Task: estimate the DFT (PBE) result for Zn5Mg2STe6 (#160).
Answer: D_calc 4.723 g/cm³, nearest-neighbor distance averaged over all atoms 2.635 angstrom, a-axis lattice constant 4.359 angstrom, length of lattice vector c 75.20 angstrom and avg. NN distance at the Mg site (4 neighbors) 2.764 angstrom

As measured, RbI (rocksalt, Fm-3m) has a band gap of 6.1 eV.
Q: What does HSE06@PBE give for CsCl-type RbI (Pm-3m)?
A: The calculated energy band gap is 4.48 eV.

Experimentally, unstrained Sb2Te3 (tetradymite, R-3m) has a band gap of 0.3 eV (298 K).
Q: What does HSE06@PBE give for Sb2Te3 (#62) (ε_[001] = +2.4%, uniaxial)?
A: The calculated energy band gap is 0.74 eV.

In experiments on CuCl (F-43m), the band gap is 3.4 eV (direct).
Task: estimate the PBE0 result for zinc blende CuCl (#216) (R3m symmetry prior to optimization).
Answer: calculated minimum direct band gap 2.398 eV